TiMnSn$_{4}$ intermetallic [P6$_{2}$22] | PBEsol+DMFT at 600 K with a fixed double counting, paramagnetic | DMFT bandgap E$_{g}$ in the PM phase: 0.0 eV | largest equal-time local moment along one axis in DMFT: 3.26 μB | maximum single-axis long-lived local moment of the paramagnetic phase from DMFT: 2.97 μB